Computed values

BaHg$_{8}$ (space group C2/m) by r²SCAN => volume per atom 28.4 Å3/atom